DFT results

| Formula | Space group | Theory | Result |
|---|---|---|---|
| Y3GeOS | P21/m | r2SCAN meta-GGA | unscreened plasma energy of free electrons 2.31 eV; least unscreened plasma energy over polarisations 1.80 eV; lowest plasmon 14.77 eV; sunlight absorbed by an opaque piece 63 %; daylight through a 10 nm film 44 %; width of hyperbolic range 0.00 eV |
| Na$_{5}$CuO$_{2}$Se | P4/mmm | r²SCAN shifted to the HSE06 gap | refractive index at 589 nm (across c) 1.86; refractive index at 589 nm (along c) 1.87 |
| CsLiTiF6 | Pbcn | r2SCAN meta-GGA | quadrupole coupling size (Ti) 6.96 MHz; highest NQR line (Ti) 1.39 MHz |
| Zr$_{5}$Al | Cmmm | r2SCAN meta-GGA | unscreened plasma energy of free electrons 3.04 eV; least unscreened plasma energy over polarisations 2.96 eV; lowest plasmon 16.44 eV; plasmonic quality −ε1/ε2 at 633 nm 0.23; sunlight absorbed by an opaque piece 37 %; daylight through a 10 nm film 21 % |
| WFe$_{22}$B$_{6}$ | F$\bar{4}$3m | r2SCAN meta-GGA | sizes of spin moments (with spin-orbit coupling, W) 0.60 μB; sizes of spin moments (with spin-orbit coupling, B) 0.21 μB; net spin moment (with spin-orbit coupling) 51.13 μB per formula unit |
| Ba2InO4 | I4/mmm | r2SCAN meta-GGA | states at the Fermi level 0.36 per eV per atom |
| Pb2(CO3)F2 | Pbcn | r2SCAN meta-GGA | volume 14.4 Å³/atom |
| InSnBr2F | P21/m | HSE06 hybrid DFT | calculated band gap 2.74 eV |
| V$_{2}$Cr$_{8}$Fe | C2/m | r2SCAN meta-GGA | resistivity times mean free path along worst axis 40.9 ×10⁻¹⁶ Ω m² |
| PdPtCuGa | Pmmm | r2SCAN meta-GGA | resistivity times mean free path along worst axis 29.3 ×10⁻¹⁶ Ω m² |
| CaNi$_{2}$Rh$_{3}$ | P6/mmm | r2SCAN meta-GGA | nearest neighbours (Ni–Rh) 2.49 Å; nearest neighbours (Ca–Ni) 3.00 Å |
| Ni$_{8}$Rh$_{6}$Zn | P$\bar{1}$ | r2SCAN meta-GGA | states at the Fermi level per eV per atom of its element (Ni 3d) 0.97; states at the Fermi level per eV per atom of its element (Rh 4d) 0.97; states at the Fermi level per eV per atom of its element (Zn 3d) 0.020 |